an isolated pair of neutral La and Ta atoms, lowest electronic state found, head-on collision, by centre-of-mass energy by scalar-relativistic PBE0 (remark: not checked against measurements; lacks spin-orbit coupling, which matters here) → apsis of the collision at 1 eV 1.910 angstrom, apsis of the collision at 3 eV 1.843 angstrom, apsis of the collision at 10 eV 1.698 angstrom, apsis of the collision at 30 eV 1.507 angstrom, apsis of the collision at 100 eV 1.248 angstrom, apsis of the collision at 300 eV 1.002 angstrom